S impurity in a Σ13 [001](510) symmetric tilt boundary of BCC Mo, interstitial impurity, 3.95 impurity atoms per nm²
functional: LAK + Landauer transport
remark: the same calculation in r2SCAN missed its lab check on pure metals' clean boundaries; may not be converged
additional specific resistance due to the solute: 0.433 fΩ m²
ASR (area-specific resistance): 1.06 fΩ m²
average electron reflection coefficient: 55.8 %
areal Landauer conductance: 0.5276 ×10¹⁵ S/m²